## ordered Hg0.25Zn0.75S in Pmn2_1
perturbation theory (r2SCAN) results
electronic permittivity, as AMSET was given it: 6.0

## As4PbSiZn2 in I-4, temperature: 900, bands: hse06, carriers: holes, doping: 19
perturbation theory (r2SCAN) results
electronic permittivity, as AMSET was given it: 16.1

## PSbSnZn in Cc
perturbation theory (r2SCAN) results
electronic permittivity, as AMSET was given it: 14.0

## CdGeIn2N4 in I-42m
perturbation theory (r2SCAN) results
electronic permittivity, as AMSET was given it: 7.6

## Sb2Se3 in Pnma
perturbation theory (r2SCAN) results
electronic permittivity, as AMSET was given it: 14.9

## BeHgS2 in I-42d
perturbation theory (r2SCAN) results
electronic permittivity, as AMSET was given it: 6.7

## F4SnZn in P-1
perturbation theory (r2SCAN) results
electronic permittivity, as AMSET was given it: 3.3

## cubic antiperovskite Ca3NSb
perturbation theory (r2SCAN) results
electronic permittivity, as AMSET was given it: 8.7

## Cu2TeSe3 in Cc
perturbation theory (r2SCAN) results
electronic permittivity, as AMSET was given it: 15.4

## Cu2HgS3SeSi in Cm
perturbation theory (r2SCAN) results
electronic permittivity, as AMSET was given it: 8.9

## AlCu2GaS2Te2 in C2
perturbation theory (r2SCAN) results
electronic permittivity, as AMSET was given it: 8.5

## Mg3Sb2 in P-3m1, temperature: 900, bands: hse06, carriers: holes, doping: 19
perturbation theory (r2SCAN) results
electronic permittivity, as AMSET was given it: 11.3

## β-Ca3N2
perturbation theory (r2SCAN) results
electronic permittivity, as AMSET was given it: 6.0

## CdI2-type HfSe2, temperature: 600, bands: hse06, carriers: holes, doping: 19
perturbation theory (r2SCAN) results
electronic permittivity, as AMSET was given it: 9.5

## Ag2GeMgTe4 in I-42m
perturbation theory (r2SCAN) results
electronic permittivity, as AMSET was given it: 10.3

## AgCuCdSiSe4 in I-4, temperature: 600, bands: hse06, carriers: electrons, doping: 19
perturbation theory (r2SCAN) results
electronic permittivity, as AMSET was given it: 7.8